Task: estimate the result of a collision-limit estimate on PBE0-D3(BJ) with Lindemann falloff for the gas-phase reaction RuH2(PF3)4 → Ru(PF3)4 + H2 (remark: not checked against measurements).
Answer: log10 of an upper bound on the rate constant in s⁻¹ (300 °C, in 100 Pa of N2) 2.5

Q: What does transition-state theory on r²SCAN-D4//PBE0-D3(BJ) with Lindemann falloff give for the gas-phase reaction Sc(Me-amd)3 → Sc(CH3NC(CH2)NCH3)(Me-amd) + HMe-amd (HMe-amd: N,N'-dimethylacetamidine, Me-amd: N,N'-dimethylacetamidinate) (remark: the same calculation in ωB97M-V missed its lab check on main-group rates; the saddle lies below the separated products)?
A: The log10 of an upper bound on the rate constant in s⁻¹ (300 °C, in 100 Pa of N2) is -5.7.

Task: estimate the result of a collision-limit estimate on CCSD(T)//PBE0-D3(BJ) with Lindemann falloff for the gas-phase reaction CH2CCHNH2 → CHCCHNH2 + H (remark: not checked against measurements).
Answer: log10 of an upper bound on the rate constant in s⁻¹ (300 °C, in 100 Pa of N2) -15.4

Q: What does a collision-limit estimate on PBE0-D3(BJ) with Lindemann falloff give for the gas-phase reaction Al(CH3)Br2 → Al(CH3)Br + Br (remark: not checked against measurements)?
A: The log10 of an upper bound on the rate constant in s⁻¹ (300 °C, in 100 Pa of N2) is -21.0.